First-principles data

At the r²SCAN level, Ta₃Co₂Au₂ in I4/mmm shows a largest atom-resolved magnetic moment of 1.65 μB, a saturation magnetization of 0.00 T, a spin polarization ratio at the Fermi energy (absolute value) of 0.00 % and an energy gain of the FM state over the most stable alternative spin configuration of -7 meV per magnetic atom.
At the r²SCAN level, La₂AsO₂ in P3̄m1 (remark: the magnetic order is undecided) shows a largest atom-resolved magnetic moment of 0.24 μB, a saturation magnetization of 0.00 T, a spin polarization ratio at the Fermi energy (absolute value) of 0.00 % and an energy gain of the FM state over the most stable alternative spin configuration of -1 meV per magnetic atom.
According to r²SCAN, Co₃Rh₈Ge₄ in P4/mmm has a largest atom-resolved magnetic moment of 1.99 μB, a saturation magnetization of 0.44 T, a spin polarization ratio at the Fermi energy (absolute value) of 26 % and an energy gain of the FM state over the most stable alternative spin configuration of 22 meV per magnetic atom.
According to r²SCAN, Cm₃O in P6₃22 (remark: the magnetic order is undecided) has a largest atom-resolved magnetic moment of 6.64 μB, a saturation magnetization of 0.00 T, a spin polarization ratio at the Fermi energy (absolute value) of 0.00 % and an energy gain of the FM state over the most stable alternative spin configuration of -23 meV per magnetic atom.